Computed values

| formula | system | functional | remark | result |
|---|---|---|---|---|
| wurtzite CoO(0001) with 5.7 bridging OH per nm² (a model of cobalt's native oxide) | reaction O-H* + HfCl4 → O-HfCl3* + HCl at a full inhibitor layer of butylphosphonic acid (bound by BuPO3H2 → PC4H10O3* + H*; 2.8 per nm²), less one molecule per cell,, 1.40 nm² cell, gas at 10 Pa | transition-state theory on r2SCAN+rVV10 | not checked against measurements; a surface atom is drawn up, over an unknown barrier; from a constrained structure, not a true saddle; the separated products may be too high; with estimated vibrations | log10 of the net rate per site in s⁻¹, ignoring competing reactions (150 °C) -8.2; log10 of the net rate per site in s⁻¹, ignoring competing reactions (250 °C) -4.1; log10 of the net rate per site in s⁻¹, ignoring competing reactions (350 °C) -1.3 |
| W(110) (clean surface) | dimethylbis(methylcyclopentadienyl)hafnium adsorbed on a full inhibitor layer of butanethiol (bound by BuSH → C4H9S* + ½ H2; 6.1 per nm²), less one molecule per cell,, A = 1.48 nm² per cell | r2SCAN+rVV10 | not checked against measurements; the reference layer relaxed to a lower form | molecular adsorption energy (negative if bound) -0.65 eV |